DFT results

Calculations on a 2D form of VFeCl6 with PBEsol yield a magnetic moment of 0.38 μB/atom.
Calculations on cubic perovskite KNiF3 (space group Pm-3m) (+2.4% uniaxial strain along [110], other dimensions held) with PBE+U (remark: doubtful) yield a hole mass (harmonic mean over directions) of 6.206 m_e.
With r²SCAN, we obtain for ordered K1.5Na0.5CrO4 (space group P-3m1, no. 164) a calculated band gap of 3.09 eV.
With r²SCAN, we obtain for W2MoSi6 (space group C222, no. 21) (under biaxial strain of -1.2% in the (100) plane) (remark: without LO-TO splitting) a highest zone-center phonon of 440 cm-1.